Simulation summary

Calculations on C at the Σ13 (510)[001] STGB in bcc W (most stable site, solute coverage of 1 atom per 0.77 nm²) with DFT (r2SCAN) yield a nearest W neighbor distance of the C solute of 2.26 Å, a Q_Bader(C solute) of -1.58 e and an atomic volume of the C solute (Voronoi) of 11.0 Å3.